{"compound": "clean (110) surface of tungsten", "system": "reaction MoCl5 → MoCl4* + Cl* at a full inhibitor layer of tris(dimethylamino)(methyl)silane (bound by SiMe(NMe2)3 → SiC5H15N2* + C2H6N*; 1.3 per nm²), less one molecule per cell,, 1.48 nm² cell", "method": "r2SCAN+rVV10", "remark": "not checked against measurements", "transition-state energy relative to the separated reactants [eV]": -6.48, "barrier height measured from the adsorbed state [eV]": 0.43, "transition-state destabilization by the inhibitor (positive if raised), inhibited minus uninhibited surface at their respective best sites [eV]": 0.28}
{"compound": "amorphous SiO2 surface with an OH density of 4.1 nm⁻²", "system": "reaction O-H* + Ta(NMe2)5 → O-Ta(NMe2)4* + HNMe2 (Ta(NMe2)5 = pentakis(dimethylamido)tantalum) at a full inhibitor layer of acetic acid (bound by AcOH + OH* → C2H3O2* + H2O; 3.4 per nm²), 1.45 nm² cell", "method": "rev-vdW-DF2//r2SCAN+rVV10", "remark": "not checked against measurements; one patch of a glass that a learned potential made; the slab has a lower form", "transition-state energy relative to the separated reactants [eV]": 0.91, "barrier height measured from the adsorbed state [eV]": 1.50, "transition-state destabilization by the inhibitor (positive if raised), inhibited minus uninhibited surface at their respective best sites [eV]": 2.00, "ΔE_rxn (separated reactants → separated products) [eV]": 0.06}
{"compound": "amorphous Si3N4 surface with 4.3 NH2 nm⁻² and 4.3 NH nm⁻²", "system": "reaction Mo(CO)6 → MoC6O6(NH2)* (in which the surface's Si-N bond parts, with what it took from the surface in brackets) at a full inhibitor layer of 1,2,4-triazole (bound by triazole + NH2* → C2H2N3* + NH3; 3.4 per nm²), 1.16 nm² cell", "method": "rev-vdW-DF2//r2SCAN+rVV10", "remark": "not checked against measurements; its edge-sharing tetrahedra may be unusually reactive; one patch of a glass that a learned potential made; the slab has a lower form", "transition-state energy relative to the separated reactants [eV]": 1.43, "barrier height measured from the adsorbed state [eV]": 1.96, "transition-state destabilization by the inhibitor (positive if raised), inhibited minus uninhibited surface at their respective best sites [eV]": 0.39, "ΔE, separated reactants → adsorbed products [eV]": -0.15}
{"compound": "amorphous Al2O3 surface with an OH density of 7.2 nm⁻²", "system": "reaction Mo(CO)6 → Mo(CO)5* + CO at a full inhibitor layer of (dimethylamino)trimethylsilane (bound by SiMe3(NMe2) + H* → SiC3H9* + C2H7N; 2.7 per nm²), 1.11 nm² cell", "method": "r2SCAN+rVV10", "remark": "not checked against measurements; from a constrained structure, not a true saddle; one patch of a glass that a learned potential made; the slab has a lower form", "transition-state energy relative to the separated reactants [eV]": 1.44, "barrier height measured from the adsorbed state [eV]": 2.06}
{"compound": "bare TiN(100)", "system": "reaction MoO2Cl2 → MoO2Cl* + Cl* at a full inhibitor layer of CF3COOH (bound by CF3COOH → C2O2F3* + ½ H2; 5.6 per nm²), 1.78 nm² cell", "method": "r2SCAN+rVV10", "remark": "not checked against measurements; a higher saddle may lie on the way; its electronic state is in doubt", "transition-state energy relative to the separated reactants [eV]": 2.74, "barrier height measured from the adsorbed state [eV]": 3.04, "transition-state destabilization by the inhibitor (positive if raised), inhibited minus uninhibited surface at their respective best sites [eV]": 6.69}
{"compound": "bare Ru(0001)", "system": "reaction RuCp2 → C10H9Ru* + H* (by C-H scission; RuCp2 = bis(cyclopentadienyl)ruthenium) at a full inhibitor layer of bis(dimethylamino)dimethylsilane (bound by SiMe2(NMe2)2 → SiC6H17N2* + ½ H2; 1.9 per nm²), less one molecule per cell,, 1.57 nm² cell", "method": "rev-vdW-DF2//r2SCAN+rVV10", "remark": "not checked against measurements; the top may be a constrained point on the way into the layer", "transition-state energy relative to the separated reactants [eV]": -0.37, "transition-state destabilization by the inhibitor (positive if raised), inhibited minus uninhibited surface at their respective best sites [eV]": 1.35}
{"compound": "amorphous HfO2 with 6.7 OH per nm²", "system": "reaction O-[C3H9Si]* + Hf(NEtMe)4 → O-Hf(NEtMe)3* + [C3H9Si]NEtMe (Hf(NEtMe)4 = tetrakis(ethylmethylamido)hafnium) at a full inhibitor layer of (dimethylamino)trimethylsilane (bound by SiMe3(NMe2) + H* → SiC3H9* + C2H7N; 2.5 per nm²), less one molecule per cell,, 1.19 nm² cell", "method": "rev-vdW-DF2//r2SCAN+rVV10", "remark": "not checked against measurements; one patch of a glass that a learned potential made; other bonds change too", "transition-state energy relative to the separated reactants [eV]": 0.35, "ΔE, separated reactants → adsorbed products [eV]": -1.17, "ΔE_rxn (separated reactants → separated products) [eV]": -0.67}
{"compound": "bare Mo(110)", "system": "reaction Hf(NMe2)4 → Hf(NMe2)3* + NMe2* (Hf(NMe2)4 = tetrakis(dimethylamido)hafnium) at a full inhibitor layer of butanal (bound by butanal → C4H7O* + ½ H2; 5.9 per nm²), 1.54 nm² cell", "method": "optB88-vdW//r2SCAN+rVV10", "remark": "not checked against measurements; from a constrained structure, not a true saddle", "transition-state energy relative to the separated reactants [eV]": 5.09, "barrier height measured from the adsorbed state [eV]": 5.86, "transition-state destabilization by the inhibitor (positive if raised), inhibited minus uninhibited surface at their respective best sites [eV]": 7.84}